Calculated properties

trigonal MgBe2F6 (magnesium beryllium fluoride) [P-31m, No. 162]; DFT (LDA) (remark: doubtful); hole eff. mass (directional harmonic avg.): 6.275 m₀
LiYTe2 [I41/amd]; DFT-r2SCAN; hole eff. mass (directional harmonic avg.): 0.348 m₀
tetragonal Li3BiS4 (lithium bismuth sulfide) [I-42m, No. 121]; DFT (LDA); hole eff. mass (directional harmonic avg.): 0.589 m₀
orthorhombic Hf2TiRu3Al6 intermetallic [Imm2, No. 44]; DFT-PBEsol (remark: doubtful: the gap is so narrow that the bands may be inverted); hole eff. mass (directional harmonic avg.): 0.515 m₀
trigonal LiCdBiF6 (lithium cadmium bismuth fluoride) [P3, No. 143]; optB88-vdW; hole eff. mass (directional harmonic avg.): 1.726 m₀
orthorhombic Sc2S2Se [Immm, No. 71]; TASK (remark: doubtful); hole eff. mass (directional harmonic avg.): 0.385 m₀
monoclinic Zn6TaV3O16 (zinc tantalum vanadium oxide) [Cm, No. 8]; r2SCAN+D3(BJ)-ATM; hole eff. mass (directional harmonic avg.): 1.694 m₀; energy of mixing ΔE_mix (reference states: Zn3V2O8 and Zn3Ta2O8, both in space group Cmce): -0.511 meV/atom
rhombohedral Cd6ZnSe7 (cadmium zinc selenide) [R3m, No. 160]; DFT-PBEsol; hole eff. mass (directional harmonic avg.): 0.152 m₀; G_Hill: 16.38 GPa; Young's modulus (Voigt–Reuss–Hill average): 44.55 GPa; elastic stiffness coefficient c11: 78.41 GPa; elastic stiffness coefficient c12: 41.08 GPa